Computed values

compound; symmetry; case; functional; remark; result
Sr2Ag4ZnSn3; P-4m2; neutral Ag vacancy (site 3 of 3), supercell size: 30 atoms, reference: pure elements; r²SCAN+SOC; -; formation energy 0.4 eV
ordered Ta0.5Nb1.5Ga; Amm2; -; r2SCAN meta-GGA; -; mean distance from Ta to its 10 nearest neighbours 2.844 Å
TiMoAl2(1 0 0); Imm2; 12.2 Å thick film; r²SCAN+SOC; -; work function 4.0 eV
RuCoAl2; Pmm2; -; r2SCAN meta-GGA; -; density of states within about 0.4 eV of the Fermi level 0.539 states/eV per atom
RbCdIrCl6; P312; -; DFT (PBEsol); -; lowest optical phonon at the zone centre (negative if imaginary) 43.31 cm⁻¹
NaSrCuF6; P312; neutral Ar interstitial, 27-atom cell, from the pure elements; HSE06 hybrid DFT; doubtful: it includes the strain energy of another functional's geometry; formation energy 1.7 eV
KNa2VO4; I-42m; (100) surface, 8.6 Å film; HSE03; -; electron affinity 2.4 eV
LaTeO4F(0 1 0); C2/m; 7.6 Å thick film; r2SCAN meta-GGA; -; surface energy 0.4 J/m²
Ti2TaNb8(0 0 1); C2/m; 12.3 Å thick film; DFT (PBEsol); -; surface energy 2.5 J/m²
SrAuCuSi2(1 0 0); I-4m2; 6.4 Å thick film; r2SCAN meta-GGA; -; "mean distance to the nearest neighbour 2.570 Å; distance between the film's outermost nuclei 4.605 Å; shortest distance between two atoms 2.366 Å"
PtSe2; R-3m; two-dimensional (2D) nanosheet, 5-layer stack; optB88-vdW; -; electron affinity 4.8 eV
InGa2AlAs4; I-42m; -; HSE06 hybrid DFT; -; "calculated widest gap near the Fermi level 1.350 eV; calculated gap between filled and empty levels 1.350 eV"
Ta3W2Mo; Pm; neutral Mo vacancy, simulation box of 36 atoms; r2SCAN meta-GGA; -; "mean outward shift of the defect site's first shell of neighbours -0.045 Å; largest shift of a host atom 0.147 Å"
Heusler TaCo2Al; -; Ca dopant on a Ta site, site fraction 1/8; r²SCAN+rVV10; -; "density of states within about 0.4 eV of the Fermi level 0.280 states/eV per atom; spin polarisation near the Fermi level 90.56 %; net spin moment of the cell 13 μB; largest spin moment on one atom 1.079 μB"
ordered AlAs0.5Sb0.5(0 1 0); R-3m; 9.5 Å thick film; DFT (PBEsol); doubtful; density of states within about 0.2 eV of the Fermi level 0.392 states/eV per atom
TiSnPt2Se8; P3m1; -; optB88-vdW; -; density of states within about 0.4 eV of the Fermi level 0.232 states/eV per atom
Mn3GaVSe8; R3m; neutral Ga-on-Se antisite (next to 3 Mn), 26-atom cell; DFT (PBEsol); doubtful; "mean outward shift of the defect site's first shell of neighbours 0.024 Å; largest shift of a host atom 0.056 Å"
Zr6CuAs2; P-62m; -; r2SCAN meta-GGA; -; formation energy -0.8 eV per atom
MgIrGe; P-62m; Al dopant on a Ge site (next to 3 Ir and 6 Mg), site fraction 1/9; DFT-LDA; doubtful: it includes the strain energy of another functional's geometry; substitution energy 0.1 eV
kesterite Cu2ZnSnSe4; -; Cd dopant on a Cu site (site 1 of 2), x_Cd = 25%; r2SCAN meta-GGA; -; "lattice constant a 5.824 Å; lattice constant c 11.54 Å; mean distance from the doped site to its 4 nearest neighbours 2.645 Å; change in volume per atom 5.911 %"
ordered InSe0.75S0.25; Imm2; neutral In self-interstitial, supercell size: 32 atoms, reference: pure elements; optB88-vdW; doubtful: it includes the strain energy of another functional's geometry; formation energy 1.7 eV
ordered Hf0.6Zr0.4Se2; C2/m; -; rVV10; -; formation energy -1.3 eV per atom
Rh2AgZn3; Cmmm; neutral Zn vacancy (14-fold site), 24-atom cell; DFT-LDA; -; density of states within about 0.4 eV of the Fermi level 0.372 states/eV per atom
Cs3Ag2Cl3Br2; I4/mmm; -; PET-OMAD-S (machine-learned potential); doubtful: the cell is unstable against strain in DFT; "elastic constant C11 16.26 GPa; elastic constant C12 26.57 GPa; elastic constant C13 12.66 GPa; elastic constant C33 37.82 GPa; elastic constant C44 3.62 GPa"
Hf2FeCo6; C2/m; -; DFT (PBEsol); -; calculated band gap 0.0 eV
Li4Cd4TiAg; P4/m; -; WC; -; density of states within about 0.4 eV of the Fermi level 0.565 states/eV per atom
Rb2PbSnF6; R3; S dopant on a F site (next to 1 Sn), site fraction 1/24; SevenNet-l3i5+D3(BJ) (machine-learned potential); -; substitution energy 3.2 eV
ZnCuW2S8; C2; -; r²SCAN+rVV10; -; "density of states within about 0.4 eV of the Fermi level 0.318 states/eV per atom; energy of mixing from ZnWS4 and CuWS4 in the C2/c structure 5.817 meV/atom"
SrZrO3; C2/c; (110) surface, 11.1 Å film; optB88-vdW; doubtful: it includes the strain energy of another functional's geometry; surface energy 1.8 J/m²
NpFe2Si2; I4/mmm; -; PBEsol+SOC; -; "density of states within about 0.2 eV of the Fermi level 1.622 states/eV per atom; largest spin moment on one atom 2.551 μB; largest orbital moment on one atom, in size 2.929 μB"
AcHO2(1 0 0); P2_1/m; 13.0 Å thick film; TPSS; doubtful: it includes the strain energy of another functional's geometry; surface energy 0.4 J/m²
Hf2PtSe4Te2; -; two-dimensional (2D) nanosheet; HISS; -; "calculated widest gap near the Fermi level 1.129 eV; calculated gap between filled and empty levels 1.129 eV"